Simulation summary

[r2SCAN] BeZn2Te3 in Imm2 (remark: without LO-TO splitting): maximum zone-center phonon frequency (no LO-TO splitting) = 440 cm^-1
[r2SCAN] BaB2SiS6 in P1 (remark: without LO-TO splitting): maximum zone-center phonon frequency (no LO-TO splitting) = 703 cm^-1